Calculated properties

compound	symmetry	theory	formation energy [eV per atom]
BaCu4Sb2 (barium copper antimonide)	R-3m	DFT-r2SCAN	-0.30
Pd-In-Al compound Pd2InAl	Fm-3m	DFT-PBEsol	-0.66